Simulation summary

An O atom (of a hydroxyl; neighbours Ga at 1.93 Å (which has 4 O), Ga at 2.05 Å (5 O), In at 2.57 Å (5 O); H at 0.982 Å; 0.98 Å from the defect) at interstitial H (charge +1; as a hydroxyl; nearest metals Ga at 2.3 Å, Ga at 2.5 Å, In at 3.2 Å, Ga at 3.4 Å and In at 3.5 Å) in amorphous InGaZnO4 (cooled at 270 K/ps) (1 eV broadening, energy scale calibrated to ZnO's measured peak) was studied in r2SCAN with a full core hole (remark: not checked against measurements; a learned potential made the glass; includes a lasting rearrangement of the glass), where its O K-edge XAS cross section at the maximum of the sole peak equals 2.40 Mb.